r²SCAN gives Ni at an interstitial site in sapphire (Al2O3) (μ_tot(q = 0) = 0 μB, μ_tot(q = -1) = 1 μB) (remark: one charge is never the lowest (negative U); such energies were too low in their lab check) a vertical photoionisation energy for electron release from charge state -1 of 1.71 eV and a vertical photoluminescence energy for hole capture at charge -1 of 5.44 eV. HISS gives a Bi atom occupying a Si lattice site in Si2N2O (Cmc21) (μ_tot(q = -1) = 0 μB, μ_tot(q = -2) = 1 μB) (remark: it has rearranged away from the named sites; one charge is never the lowest (negative U); such values missed their lab check) a vertical photoionisation energy for electron release from charge state -2 of 2.14 eV and a vertical photoluminescence energy for hole capture at charge -2 of 5.29 eV. r²SCAN predicts that S on O's site next to a vacancy of O in monoclinic HfO2 (P21/c) (on the O site with 3 Hf neighbours at a mean 2.08 Å and the O site with 3 Hf neighbours at a mean 2.08 Å, net spin 1 μB at charge +3 and 0 μB at charge +2, in a metastable form at charge +3) (remark: it has rearranged away from the named sites; one charge is never the lowest (negative U); the host also self-traps holes; such energies were too low in their lab check) has an E_abs for hole photoemission to the valence band from q = +3 (vertical) of 1.18 eV. HSE06 predicts that a Ni atom occupying a Ti lattice site in anatase (TiO2) (μ_tot(q = +2) = 2 μB, μ_tot(q = +1) = 1 μB) (remark: the same atoms are lower as another defect; the host also self-traps holes; such energies were too low in their lab check) has an E_abs for hole photoemission to the valence band from q = +2 (vertical) of 1.80 eV. DD-r2SCAN gives a Cu atom occupying an Y lattice site in cubic Y2O3 (Ia-3) (on Y bonded to 6 O at 2.28 Å on average, magnetization 2 μB per cell at charge +2 and 1 μB per cell at charge +1) (remark: the same atoms are lower as another defect; the host also self-traps holes; such values missed their lab check) an E_abs for hole photoemission to the valence band from q = +2 (vertical) of 2.48 eV. HISS gives a Fe atom occupying a Hf lattice site in ordered Hf0.5Zr0.5O2 (Pc) (μ_tot(q = 0) = 6 μB, μ_tot(q = -1) = 5 μB) (remark: the same atoms are lower as another defect; the spin is unsure; the host also self-traps holes; such values missed their lab check) an E_abs for hole photoemission to the valence band from q = 0 (vertical) of 2.88 eV. r²SCAN gives a vacancy on the O sublattice adjacent to a Li atom occupying a Ga lattice site in monoclinic Ga2O3 (CN(Ga site) = 4 O at 1.84 Å on average, CN(O site) = 3 Ga at 1.91 Å on average, total moment 1 μ_B in the +1 charge state and 0 μ_B in the 0 charge state) (remark: the host also self-traps holes; such energies were too low in their lab check) an E_abs for hole photoemission to the valence band from q = +1 (vertical) of 1.38 eV. HSE06 gives N on O's site in monoclinic ZrO2 (P21/c) (on the O site with 3 Zr neighbours at a mean 2.09 Å, net spin 0 μB at charge +5 and 1 μB at charge +4) (remark: it has rearranged away from the named sites; the host also self-traps holes; such energies were too low in their lab check) an E_abs for hole photoemission to the valence band from q = +5 (vertical) of 2.30 eV. HSE06 gives a vacancy on the N sublattice adjacent to an O atom occupying a N lattice site in wurtzite GaN (P63mc) (μ_tot(q = +1) = 1 μB, μ_tot(q = 0) = 0 μB) (remark: such energies were too low in their lab check) a vertical photoionisation energy for electron release from charge state 0 of 1.44 eV and a vertical photoluminescence energy for hole capture at charge 0 of 1.77 eV. HSE06 predicts that H at an interstitial site in ZnTe (F-43m) (μ_tot(q = +1) = 0 μB, μ_tot(q = 0) = 1 μB) (remark: one charge is never the lowest (negative U); such energies were too low in their lab check) has a vertical photoionisation energy for electron release from charge state 0 of 1.36 eV and a vertical photoluminescence energy for hole capture at charge 0 of 0.88 eV. HISS gives interstitial N in bixbyite In2O3 (Ia-3) (net spin 0 μB at charge +3 and 1 μB at charge +2) (remark: the host also self-traps holes; such values missed their lab check) an E_abs for hole photoemission to the valence band from q = +3 (vertical) of 2.99 eV. DD-r2SCAN gives H at an interstitial site adjacent to a Mg atom occupying an Al lattice site in wurtzite AlN (P63mc) (total magnetic moment 0 μB for q = 0 and 1 μB for q = -1, metastable configuration at q = -1) (remark: one charge is never the lowest (negative U); such values missed their lab check) a vertical photoionisation energy for electron release from charge state -1 of 4.96 eV and a vertical photoluminescence energy for hole capture at charge -1 of 1.69 eV. DD-r2SCAN predicts that a vacancy on the As sublattice adjacent to an O atom occupying an As lattice site in zinc-blende GaAs (total magnetic moment 1 μB for q = -1 and 0 μB for q = -2, metastable configuration at q = -1) (remark: one charge is never the lowest (negative U); the same atoms are lower as another defect; such values missed their lab check) has a vertical photoionisation energy for electron release from charge state -2 of 0.66 eV and a vertical photoluminescence energy for hole capture at charge -2 of 0.69 eV. HSE06 predicts that a Si atom occupying a La lattice site in A-La2O3 (μ_tot(q = +1) = 0 μB, μ_tot(q = 0) = 1 μB) (remark: one charge is never the lowest (negative U); depends on the cell's size; such energies were too low in their lab check) has a vertical photoionisation energy for electron release from charge state 0 of 1.58 eV. r²SCAN gives a Ni atom occupying a Cd lattice site in sphalerite-type CdTe (μ_tot(q = 0) = 2 μB, μ_tot(q = -1) = 1 μB) (remark: such energies were too low in their lab check) a vertical photoionisation energy for electron release from charge state -1 of 0.33 eV, a vertical photoluminescence energy for hole capture at charge -1 of 0.84 eV and an E_abs for hole photoemission to the valence band from q = 0 (vertical) of 1.15 eV. DD-r2SCAN predicts that Co on Ge's site in rutile GeO2 (P42/mnm) (net spin 0 μB at charge -1 and 1 μB at charge -2, in a metastable form at charge -2) (remark: a lower electronic state was found; such values missed their lab check) has a vertical photoionisation energy for electron release from charge state -2 of 2.17 eV and a vertical photoluminescence energy for hole capture at charge -2 of 2.83 eV. DD-r2SCAN predicts that a La atom occupying a Ca lattice site in α-CaF2 (total magnetic moment 1 μB for q = 0 and 0 μB for q = -1, metastable configuration at q = -1) (remark: a lower electronic state was found; such values missed their lab check) has a vertical photoionisation energy for electron release from charge state -1 of 2.18 eV and a vertical photoluminescence energy for hole capture at charge -1 of 10.58 eV.